crystal, space group, case, method, result
trigonal Ga2TeS, P-3m1, +0.8% uniaxial strain along [1-100], HSE06+D3, volume 26.5 Å³/atom
TiTaCo4Ni2, Pmm2, -, DFT (PBEsol), density 10.59 g/cm³; mean distance to the nearest neighbour 2.496 Å; lattice constant a 3.574 Å; lattice constant b 3.617 Å; lattice constant c 7.058 Å; mean distance from the Ni site to its 12 nearest neighbours 2.536 Å